Computed values

Compound; System; Method; Remark; Initial-state Zn 1s binding-energy shift (relative to its element's mean in the defect-free film) [eV]; Initial-state Zn 1s binding-energy shift (relative to the same atom without the defect) [eV]
a-InZnO (In:Zn = 1:3); "Zn atom (bonded to 4 O and 1 H; to 4 O without the defect; 1.88 Å from the defect) at an O vacancy with one H 3.9 Å away (charge -1; as H on metal; the missing O was bonded to 1 In and 3 Zn; the metals nearest to the vacant site are Zn at 1.5 Å, Zn at 1.7 Å, Zn at 1.8 Å, Zn at 2.6 Å and Zn at 2.9 Å)"; r²SCAN; "not checked against measurements; a learned potential made the glass; metals trap two of the electrons, and in HSE06 such forms are almost never as stable as charge +1; without the cell's charged background, about 0.2 eV higher per unit of positive charge; with the core hole its sign may differ"; 0.14; -0.03
a-GaZnO (Ga:Zn = 1:5); "Zn atom (bonded to 4 O; 3.60 Å from the defect) at an O vacancy (charge 0; the missing O was bonded to 2 Ga and 1 Zn; nearest metals Ga at 1.3 Å, Ga at 1.5 Å, Zn at 2.6 Å, Zn at 3.1 Å and Zn at 3.1 Å)"; r²SCAN; "not checked against measurements; a learned potential made the glass; with the core hole its sign may differ"; -0.21; -0.04
a-InZnO (In:Zn = 1:2); "Zn atom (with a share of the trapped electrons; neighbours O at 1.95, 1.99 and 2.08 Å; nearest metal Zn at 2.48 Å; 1.68 Å from the defect) at an O vacancy (charge 0; the missing O was bonded to 4 Zn; nearest metals Zn at 1.6 Å, Zn at 1.7 Å, Zn at 1.8 Å, Zn at 2.4 Å and Zn at 3.4 Å)"; r²SCAN; "not checked against measurements; a learned potential made the glass; with the core hole its sign may differ"; 0.67; 0.55
amorphous Ga-Zn oxide (Ga:Zn = 1:2); "Zn atom (neighbours O at 1.92, 2.01 and 2.02 Å; H at 1.74 Å; nearest metal Zn at 2.60 Å; 1.74 Å from the defect) at an O vacancy holding one H (charge -1; as H on metal; the missing O was bonded to 1 Ga and 3 Zn; nearest metals Zn at 1.3 Å, Ga at 1.7 Å, Zn at 2.0 Å, Zn at 2.1 Å and Zn at 3.2 Å)"; r²SCAN; "not checked against measurements; a learned potential made the glass; it may ionize in a larger cell; metals trap two of the electrons, and in HSE06 such forms are almost never as stable as charge +1; without the cell's charged background, about 0.2 eV higher per unit of positive charge; with the core hole its sign may differ"; 0.48; 0.52
low-density amorphous InGaZnO₄ (4.75 g/cm³); "Zn atom (bonded to 4 O; 3.06 Å from the defect) at an O vacancy holding one H (charge +1; as H on metal; the missing O was bonded to 2 In and 1 Ga; nearest metals Ga at 1.7 Å, In at 2.2 Å, In at 2.3 Å, Ga at 3.0 Å and Zn at 3.1 Å)"; r²SCAN; "not checked against measurements; a learned potential made the glass; without the cell's charged background, about 0.2 eV higher per unit of positive charge; with the core hole its sign may differ"; -0.41; 0.23
a-InZnO (In:Zn = 1:5); "Zn atom (bonded to 4 O; 2.36 Å from the defect) at interstitial H (charge +1; as a hydroxyl; nearest metals Zn at 2.2 Å, Zn at 2.4 Å, Zn at 2.5 Å, Zn at 2.6 Å and Zn at 3.0 Å)"; r²SCAN; "not checked against measurements; a learned potential made the glass; includes a lasting rearrangement of the glass; without the cell's charged background, about 0.2 eV higher per unit of positive charge; with the core hole its sign may differ"; -0.05; -0.23
a-GaZnO (Ga:Zn = 1:1); "Zn atom (bonded to 4 O; 3.68 Å from the defect) at interstitial H (charge -1; as H on metal; nearest metals Zn at 1.6 Å, Zn at 1.7 Å, Ga at 2.8 Å, Ga at 3.3 Å and Zn at 3.4 Å)"; r²SCAN; "not checked against measurements; a learned potential made the glass; usually not the lowest form at this charge; includes a lasting rearrangement of the glass; without the cell's charged background, about 0.2 eV higher per unit of positive charge; with the core hole its sign may differ"; 0.10; -0.32
amorphous In-Ga-Zn oxide (In:Ga:Zn = 1:4:1); "Zn atom (bonded to 4 O; 3.68 Å from the defect) at interstitial H (charge +1; as a hydroxyl; nearest metals Ga at 2.4 Å, Ga at 2.4 Å, Zn at 2.4 Å, Ga at 2.8 Å and Zn at 3.1 Å)"; r²SCAN; "not checked against measurements; a learned potential made the glass; without the cell's charged background, about 0.2 eV higher per unit of positive charge; with the core hole its sign may differ"; 0.36; 0.08
amorphous 1:3:6 indium-gallium-zinc oxide; "Zn atom (bonded to 3 O; 1.44 Å from the defect) at an O vacancy with one H 4.2 Å away (charge -1; as H on metal; the missing O was bonded to 1 Ga and 3 Zn; the metals nearest to the vacant site are Zn at 1.4 Å, Zn at 1.4 Å, Zn at 1.6 Å, Zn at 3.4 Å and Zn at 3.4 Å)"; r²SCAN; "not checked against measurements; a learned potential made the glass; metals trap two of the electrons, and in HSE06 such forms are almost never as stable as charge +1; without the cell's charged background, about 0.2 eV higher per unit of positive charge; with the core hole its sign may differ"; 0.42; 0.14
amorphous 1:1:2 indium-gallium-zinc oxide; "Zn atom (neighbours O at 1.89, 1.98, 2.04 and 2.07 Å; nearest metal Ga at 2.70 Å; 3.66 Å from the defect) at an O vacancy (charge +2; the missing O was bonded to 2 In and 1 Ga; nearest metals In at 2.3 Å, In at 2.3 Å, Ga at 3.2 Å, Ga at 3.3 Å and Ga at 3.3 Å)"; r²SCAN; "not checked against measurements; a learned potential made the glass; includes a lasting rearrangement of the glass; without the cell's charged background, about 0.2 eV higher per unit of positive charge; with the core hole its sign may differ"; -0.11; -0.72
a-GaZnO (Ga:Zn = 2:1); "Zn atom (bonded to 4 O; 2.88 Å from the defect) at an O vacancy (charge +2; the missing O was bonded to 2 Ga and 1 Zn; nearest metals Ga at 2.0 Å, Ga at 2.4 Å, Zn at 2.9 Å, Ga at 3.0 Å and Zn at 3.7 Å)"; r²SCAN; "not checked against measurements; a learned potential made the glass; includes a lasting rearrangement of the glass; without the cell's charged background, about 0.2 eV higher per unit of positive charge; with the core hole its sign may differ"; 0.87; 0.46
amorphous 2:1:3 indium-gallium-zinc oxide; "Zn atom (neighbours O at 1.84, 1.85 and 1.96 Å; nearest metal In at 3.03 Å; 2.2 Å from the defect) at an O vacancy (charge +2; the missing O was bonded to 1 Ga and 3 Zn; nearest metals Zn at 2.2 Å, Ga at 2.2 Å, Zn at 2.2 Å, Zn at 2.6 Å and Ga at 3.2 Å)"; r²SCAN; "not checked against measurements; a learned potential made the glass; includes a lasting rearrangement of the glass; without the cell's charged background, about 0.2 eV higher per unit of positive charge; with the core hole its sign may differ"; 0.72; 1.01
amorphous In-Zn oxide (In:Zn = 1:1); "Zn atom (bonded to 5 O; 3.34 Å from the defect) at interstitial H (charge -1; as a hydroxyl; nearest metals Zn at 2.3 Å, Zn at 2.5 Å, In at 2.8 Å, Zn at 3.3 Å and In at 3.3 Å)"; r²SCAN; "not checked against measurements; a learned potential made the glass; it may ionize in a larger cell; metals trap two of the electrons, and in HSE06 such forms are almost never as stable as charge +1; without the cell's charged background, about 0.2 eV higher per unit of positive charge; with the core hole its sign may differ"; -0.25; 0.01